| formula | case | functional | remark | binding energy of the complex for Sr_Hf⁰ + Fᵢ⁰ -> (Sr_Hf-Fᵢ)⁰ (energy released on pairing) [eV] |
|---|---|---|---|---|
| baddeleyite-type hafnium(IV) oxide | complex of F at an interstitial site and Sr on the Hf site | DFT-HSE06 | Sr_Hf–F_i(0) can rearrange into a lower defect; the host may rearrange around Sr_Hf–F_i(0); Sr_Hf–F_i can rearrange into a lower defect; the host may rearrange around Sr_Hf(0); the host may rearrange around F_i(0); F_i can rearrange into a lower defect | 1.80 |